Calculated properties

| Formula | Space group | Case | Functional | Result |
|---|---|---|---|---|
| CuPt2S4 | P2/m, No. 10 | silver at the copper position, 25% Ag substitution | DFT-LDA | computed HOMO-LUMO gap 0.092 eV |
| AlGa3N2P2 | Amm2, No. 38 | neutral phosphorus-on-aluminum antisite defect, 32-atom supercell | optB86b-vdW | computed HOMO-LUMO gap 0.113 eV |
| Al6Ga4P5Sb5 | P1, No. 1 | neutral missing antimony atom (site 3 of 5), 40-atom supercell | r²SCAN | computed HOMO-LUMO gap 0.000 eV |
| LuH3 | P-3c1 | - | WC | computed HOMO-LUMO gap 0.000 eV |
| As2Ga7Sb5 | Cm, No. 8 | neutral antimony-on-gallium antisite defect (site 6 of 7), 42-atom supercell | r²SCAN+D4 | computed HOMO-LUMO gap 0.000 eV |
| As2Ga4In3Sb5 | P1, No. 1 | - | HSE | computed HOMO-LUMO gap 0.158 eV |
| MgVO3 | Cmcm | Sb substituting for Mg, 25% Sb | HSE12 | computed HOMO-LUMO gap 3.551 eV; net spin magnetization integrated over the cell 5 μB; maximum site-projected spin moment 1.805 μB |
| Al2Ru | I4/mmm, No. 139 | cadmium at the ruthenium position, 1 in every 16 substituted | TM | computed HOMO-LUMO gap 0.000 eV |